Simulation summary

According to rev-vdW-DF2 with spin-orbit coupling, 6L WSe2 (AbA BcB AbA BcB CaC BcB) (atomic planes listed from the bottom, A/B/C for anions and a/b/c for cations) (remark: not checked against measurements) has an avg. ESP at layer 2 atoms minus avg. ESP at layer 1 atoms (bottom-up numbering) of -40.4 mV, an avg. ESP at layer 3 atoms minus avg. ESP at layer 2 atoms (bottom-up numbering) of 49.5 mV, an avg. ESP at layer 4 atoms minus avg. ESP at layer 3 atoms (bottom-up numbering) of -51.4 mV, an avg. ESP at layer 5 atoms minus avg. ESP at layer 4 atoms (bottom-up numbering) of -51.1 mV and an avg. ESP at layer 6 atoms minus avg. ESP at layer 5 atoms (bottom-up numbering) of 40.4 mV.
At the DFT (LDA) level, 4L GaSe (AbbA/CaaC/AbbA/BccB) (atomic planes listed from the bottom, A/B/C for anions and a/b/c for cations) (remark: not checked against measurements) shows an avg. ESP at layer 2 atoms minus avg. ESP at layer 1 atoms (bottom-up numbering) of 43.2 mV, an avg. ESP at layer 3 atoms minus avg. ESP at layer 2 atoms (bottom-up numbering) of -32.2 mV and an avg. ESP at layer 4 atoms minus avg. ESP at layer 3 atoms (bottom-up numbering) of -41.3 mV.
At the rev-vdW-DF2 with spin-orbit coupling level, a 4-layer GaS slab in the AbbA/BccB/CbbC/BaaB stacking order (atomic planes listed from the bottom, A/B/C for anions and a/b/c for cations) (remark: not checked against measurements) shows an avg. ESP at layer 2 atoms minus avg. ESP at layer 1 atoms (bottom-up numbering) of -7.8 mV, an avg. ESP at layer 3 atoms minus avg. ESP at layer 2 atoms (bottom-up numbering) of 0.2 mV and an avg. ESP at layer 4 atoms minus avg. ESP at layer 3 atoms (bottom-up numbering) of -26.2 mV.